Computed values

tetragonal silver(I) sulfide (#129)
functional: DFT (r2SCAN)
nearest neighbours (Ag–S): 2.44 Å

orthorhombic Cu$_{5}$Zn$_{7}$In (#44)
functional: DFT (r2SCAN)
nearest neighbours (Cu–Cu): 2.45 Å
nearest neighbours (Cu–Zn): 2.47 Å
nearest neighbours (Zn–In): 2.87 Å

monoclinic Sc$_{3}$MoN$_{4}$ (#13)
functional: DFT (r2SCAN)
nearest neighbours (Mo–N): 2.17 Å
nearest neighbours (Sc–N): 2.20 Å

Ni10DySi2 (P4/nmm)
functional: DFT (r2SCAN)
nearest neighbours (Ni–Si): 2.29 Å
nearest neighbours (Ni–Ni): 2.37 Å
nearest neighbours (Dy–Ni): 2.87 Å

tetragonal Sc$_{2}$HfRu$_{3}$ (#123)
functional: DFT (r2SCAN)
nearest neighbours (Hf–Ru): 2.76 Å
nearest neighbours (Sc–Ru): 2.76 Å

tetragonal Ba$_{2}$CaCu$_{3}$O$_{6}$ (#123)
functional: r²SCAN+U
nearest neighbours (Cu–O): 1.77 Å
nearest neighbours (Ca–O): 2.47 Å
nearest neighbours (Ba–O): 2.79 Å

tetragonal MnFe$_{4}$Ni$_{15}$ (#123)
functional: DFT (r2SCAN)
nearest neighbours (Fe–Ni): 2.46 Å
nearest neighbours (Ni–Ni): 2.48 Å
nearest neighbours (Mn–Ni): 2.49 Å

monoclinic Ti$_{6}$In$_{2}$O (#12)
functional: DFT (r2SCAN)
nearest neighbours (Ti–O): 2.10 Å
nearest neighbours (Ti–In): 2.92 Å